First-principles data

Within r2SCAN+rVV10, a shorted capacitor of tetragonal (P4mm) KNbO3 (001) between Au(001) electrodes (16 cation planes thick, ending in NbO2 below and KO above, fcc Au strained to fit the film, abrupt single-domain model, polarized toward the top interface, reached by spontaneous reversal from the opposite polarity) (remark: not checked against measurements; sensitive to the k-mesh; a band edge is near the Fermi level in r2SCAN+rVV10, so carriers may spill into the film) is found to have an electric displacement at the centre of the film of 47.3 μC/cm2.